PbSnNb10 (C2/m) was studied in PET-OMat-S (machine-learned potential), where its Hill shear modulus equals 55.58 GPa, its VRH Young's modulus equals 149.0 GPa, its highest zone-center phonon frequency of the computed cell equals 234.7 cm⁻¹, its E_mix (ref. Nb5Sn and Nb5Pb, both Cmmm) equals 1.029 meV/atom, its ν_VRH equals 0.340 and its aggregate compressional wave velocity VP equals 5.008 km s⁻¹.
Within LDA, ScCdAsSe (R3m) is found to have a conduction-band effective mass of 0.19 m0.
AlGaZnS4 (I-4) was studied in GGA-PBEsol, where its enthalpy of formation equals -0.89 eV atom⁻¹.
Within HSE06, SnAu4 (I-42m) is found to have a calculated energy band gap of 0.00 eV.
ordered Mg0.5Zn0.5S (I-42d) was studied in r²SCAN (remark: without LO-TO splitting), where its ω_max(Γ) equals 356 cm⁻¹.
zinc-blende CdSe (F-43m) (ε_[110] = +3%, uniaxial) was studied in optB86b-vdW (remark: without LO-TO splitting), where its ω_max(Γ) equals 163 cm⁻¹. In the lab, unstrained CdSe (zincblende, F-43m) shows a zone-centre TO phonon of 169 cm⁻¹ (300 K).
Within LAK, Mg3HgTe4 (P-43m) (remark: doubtful: it includes the strain energy of another functional's geometry) is found to have an E_mix (ref. HgTe and MgTe, both F-43m) of 5.983 meV/atom.
MgB2GeN4 (I-42m) (ε_[100] = +1.2%, uniaxial) was studied in GGA-PBEsol, where its softest optical mode frequency at q = 0 (negative if unstable) equals 310.9 cm⁻¹, its average high-frequency dielectric constant equals 5.416 and its long-wavelength index of refraction (isotropic average) equals 2.327.
GaCaSr2N3 (P4/mmm) (+5.4% shear, axes [110] and [001]) was studied in r²SCAN (remark: doubtful: the gap is so narrow that the bands may be crossed or inverted), where its calculated minimum direct energy gap equals 0.035 eV.
Within AM05, NiAs-type BaO (P63/mmc) (-2% biaxial strain in the (10-10) plane) is found to have a calculated energy band gap of 2.31 eV. Measurements on unstrained BaO (phase not stated) find a band gap of 3.98 eV (2 K, direct, at X).
Ga2CuAgO4 (P-6m2) was studied in r²SCAN, where its enthalpy of formation equals -1.47 eV atom⁻¹.
Within Stillinger-Weber (force field), ordered Cd0.5Hg0.25Zn0.25S (P-4m2) is found to have a Hill shear modulus of 32.08 GPa, a VRH Young's modulus of 83.31 GPa, an elastic tensor component C11 of 123.1 GPa, an elastic tensor component C12 of 37.12 GPa, an elastic tensor component C13 of 49.36 GPa and an elastic tensor component C33 of 102.6 GPa.
Within BLYP, FeMnF6 (R-3) (remark: not the ground state) is found to have a net magnetic moment μ of 1.06 μB per atom.
Zn2MgO3 (Immm) was studied in r²SCAN, where its atomic volume equals 9.6 Å³ per atom.
TiZrHfSe6 (P312) (P = 0.5 GPa) was studied in r²SCAN+D3(BJ), where its a-axis lattice constant equals 6.391 angstrom, its c-axis lattice parameter equals 6.074 angstrom, its ρ equals 6.117 g/cm3, its mean nearest-neighbor separation equals 2.595 angstrom, its minimum first-shell distance around Ti equals 2.576 angstrom and its maximum first-shell Ti–neighbour separation r_max equals 2.576 angstrom.
Within LDA, InBi3S6 (R3m) is found to have an atomic volume of 23.6 Å³ per atom.